Computed values

| compound | space group | system | functional | result |
|---|---|---|---|---|
| Ge5Si3 | Cm | -1% equibiaxial strain in (010) | GFN1-xTB (tight binding) | E_strained − E_unstrained 2.106 meV atom⁻¹; direction-averaged in-plane stress σip (positive for tension) -1.450 GPa |
| TaNbAs4 | Cm | +1.5% uniaxial strain along [001] | r2SCAN | E_strained − E_unstrained 3.090 meV atom⁻¹; uniaxial stress (+ tensile, − compressive) 3.589 GPa |
| orthorhombic Ba2In2O5 | - | +2% biaxial strain in (001), no Poisson relaxation | MACE-MPA-0 (machine-learned potential) | E_strained − E_unstrained 8.933 meV atom⁻¹; direction-averaged in-plane stress σip (positive for tension) 3.828 GPa |
| scandium gallium nitride (Sc3GaN4) | Cmmm | -0.5% equibiaxial strain in (010) | PET-OMAD-S (machine-learned potential) | E_strained − E_unstrained 0.685 meV atom⁻¹; direction-averaged in-plane stress σip (positive for tension) -2.005 GPa |
| tiemannite (HgSe) | - | +2% biaxial strain in (110), no Poisson relaxation | r2SCAN | E_strained − E_unstrained 7.839 meV atom⁻¹; direction-averaged in-plane stress σip (positive for tension) 2.043 GPa |
| α-Sn | Fd-3m | +4.5% biaxial strain in the (001) plane | PET-MAD-S 1.6 (machine-learned potential) | E_strained − E_unstrained 22.43 meV atom⁻¹; direction-averaged in-plane stress σip (positive for tension) 2.203 GPa |
| Cs3Ag2Cl2Br3 | I4/mmm | uniaxial strain ε = +2% along [110] | CHGNet 0.3.0 (machine-learned potential) | E_strained − E_unstrained 0.980 meV atom⁻¹; uniaxial stress (+ tensile, − compressive) 0.395 GPa |
| Sn2Pb2S2TeSe | Pm | uniaxial strain ε = +2.4% along [100] | rVV10 | E_strained − E_unstrained 1.117 meV atom⁻¹; uniaxial stress (+ tensile, − compressive) 0.485 GPa |
| Ta-Ni-Ga compound TaNiGa | F-43m | -1% equibiaxial strain in (001) | PBEsol | E_strained − E_unstrained 3.168 meV atom⁻¹; direction-averaged in-plane stress σip (positive for tension) -3.365 GPa |
| Ga5AlP4As2 | P3m1 | uniaxial strain ε = +2% along [11-20] | WC | E_strained − E_unstrained 2.903 meV atom⁻¹; uniaxial stress (+ tensile, − compressive) 2.154 GPa |
| Sc2O2S | P-3m1 | +3% biaxial strain in (0001), no Poisson relaxation | MACE-MPA-0+D3(BJ) (machine-learned potential) | E_strained − E_unstrained 23.14 meV atom⁻¹; direction-averaged in-plane stress σip (positive for tension) 8.758 GPa |
| Zn2SSe | R3m | +1% equibiaxial strain in (0001) | MACE-MPA-0+D3(BJ) (machine-learned potential) | E_strained − E_unstrained 1.843 meV atom⁻¹; direction-averaged in-plane stress σip (positive for tension) 1.375 GPa |